According to r2SCAN, Rb2PdAsP (P21/m) has an atomic volume of 29.9 Å3/atom.
According to PBEsol, Mg3S2Se (Immm) (remark: without LO-TO splitting) has a maximum zone-center phonon frequency (no LO-TO splitting) of 281 cm^-1.
According to PET-MAD-S 1.6 (machine-learned potential), BaLaPd2P2 (P-3m1) (at 6 GPa) (remark: without LO-TO splitting) has a maximum zone-center phonon frequency (no LO-TO splitting) of 270 cm^-1.
According to HSE06, BeZn4S4Te (R3m) has an atomic volume of 20.5 Å3/atom.
According to r2SCAN, Si3GeC6 (Cm) (+1.5% biaxial strain in the (100) plane) has a lowest zone-center optical phonon frequency (negative if imaginary) of 159.4 cm^-1.
According to r2SCAN, In2B2N2SbAs (Cm) has an atomic volume of 16.1 Å3/atom.
At the mBEEF level, ScAlTa2O8 (Cmmm) (remark: doubtful: it includes the strain energy of another functional's geometry) shows a ΔEf of -3.25 eV atom⁻¹.
According to HSE06, SnPbGe4S2Te4 (Cm) (+1.5% biaxial strain in the (001) plane) has a calculated minimum vertical band gap of 0.981 eV, a strain energy per atom of 1.955 meV atom⁻¹ and an average in-plane normal stress (+ tensile, − compressive) of 0.751 GPa.
According to r2SCAN, Ca2HfVSb4 (P2/m) has a calculated energy gap of 0.00 eV.
At the r2SCAN+D3(BJ) level, CsRb5Cl2Br4 (C2/m) shows a ΔEf of -2.19 eV atom⁻¹.
At the mBJ level, BeCd4Te5 (I-4) shows a direction-averaged hole mass mh (harmonic mean) of 0.327 m₀.
At the HSE06 level, RuPdP (F-43m) (remark: doubtful) shows a DOS within ~0.4 eV of EF of 0.377 states/eV per atom.